Computed values

We ran rev-vdW-DF2//r²SCAN+rVV10 on the reaction Ru(tmm)(CO)3 → C7H5O3Ru* + H* (by C-H scission; Ru(tmm)(CO)3 = tricarbonyl(trimethylenemethane)ruthenium) at a full inhibitor layer of methanethiol (bound by MeSH → CH3S* + ½ H2; 6.3 per nm²), less one molecule per cell, on bare Ru(0001) (1.57 nm² cell) (remark: not checked against measurements; an unconfirmed saddle; the inhibitors move aside, over an unknown barrier) and found that its saddle-point energy relative to the isolated reactants is 0.38 eV, its surface reaction barrier starting from the adsorbed state is 0.87 eV and its ΔETS = ETS(with inhibitor) − ETS(without inhibitor), best site on each surface is 3.42 eV.

When the reactant complex of the gas-phase protolysis Cu(Me-amd) + HCl → CuCl + HMe-amd (singlet; HMe-amd: N,N'-dimethylacetamidine, Me-amd: N,N'-dimethylacetamidinate) is calculated with ωB97X-D3(BJ), the relative entropy at 298 K and 1 bar (vs. separated reactants) is -123.2 J/(mol K) and the net charge of the first reactant fragment from Hirshfeld population analysis is -0.15 e.